{"compound": "Sn₃HfS₈", "space_group": "Cmmm", "system": "at 1.5 gigapascals", "method": "GGA-PBEsol", "DOS within ~0.4 eV of EF [states/eV per atom]": 0.418}
{"compound": "Hf₂SrBaO₆", "space_group": "P4/mmm", "method": "GGA-PBE", "calculated electronic band gap [eV]": 3.63}
{"compound": "MnCl2", "system": "sheet", "method": "HSE06", "remark": "not the ground state", "E_vac − E_CBM [eV]": 3.11}
{"compound": "Mo₂SSeTe₂", "space_group": "P3m1", "system": "(0001) in-plane biaxial strain of -0.75%", "method": "SevenNet-0+D3(BJ) (machine-learned potential)", "cell volume per atom [Å^3/atom]": 21.3}